Within r2SCAN, spinel ZnGa2O4 in Fd-3m is found to have a mean phonon frequency (Zn) of 193 cm-1, a mean phonon frequency (Ga) of 241 cm-1 and a mean phonon frequency (O) of 482 cm-1.
Ni₂GaSbO₆ in R3, no. 146 (at 600 K) was studied in r2SCAN+U, where its lattice thermal conductivity (a) equals 6.1 W/(m K), its lattice thermal conductivity (b) equals 6.1 W/(m K) and its lattice thermal conductivity (c) equals 6.4 W/(m K).
Pt₂SnS₆ in C2/m, no. 12 (at 600 K) was studied in r2SCAN+rVV10, where its frequency below which heat is carried (50%) equals 66 cm-1 and its frequency below which heat is carried (90%) equals 127 cm-1.
Within r2SCAN, Fe₃AlSi₂ in P4/mmm, no. 123 is found to have a highest mode slope of 2.9 cm-1/GPa, a highest mode Gruneisen parameter of 1.58, a least Gruneisen parameter of modes from 50 cm-1 of 1.49 and a bulk modulus of 245 GPa.
Within HSE06 with spin–orbit coupling, conduction electrons in CuSi₂P₃ in Imm2, no. 44 is found to have a Seebeck coefficient at 900 K (doping 1e+18 per cm³) of -57 μV/K, a Seebeck coefficient at 900 K (doping 1e+19 per cm³) of -122 μV/K, a Seebeck coefficient at 900 K (doping 1e+20 per cm³) of -224 μV/K and a Seebeck coefficient at 900 K (doping 1e+21 per cm³) of -103 μV/K.
CuInMo₂O₈ in C2/c, no. 15 was studied in r2SCAN, where its electron Frohlich coupling equals 1.24, its electron polaron binding equals 71 meV, its electron polaron mass equals 2.3 m_e, its hole Frohlich coupling equals 1.48, its hole polaron binding equals 86 meV and its mean longitudinal polar phonon equals 56 meV.
Within r2SCAN+rVV10, K₂GeAs₂ in Ibam, no. 72 is found to have a rms displacement at 298 K (K, a) of 0.154 Å, a rms displacement at 298 K (K, b) of 0.155 Å, a rms displacement at 298 K (K, c) of 0.182 Å, a rms displacement at 298 K (Ge, a) of 0.118 Å, a rms displacement at 298 K (Ge, b) of 0.124 Å and a rms displacement at 298 K (Ge, c) of 0.105 Å.
In experiments on CaSiO3 (wollastonite, P-1), the refractive index is 1.632 (at 589 nm, single listed value) and the size of the birefringence is 0.014 (at 589 nm, gamma minus alpha). CaSiO₃ (calcium metasilicate) in Imma, no. 74 was studied in HSE06, where its electronic permittivity equals 3.45, its refractive index equals 1.86, its birefringence equals 0.005, its reflectance below the gap equals 0.090 and its electronic polarisability equals 4.89 Å³ per formula unit.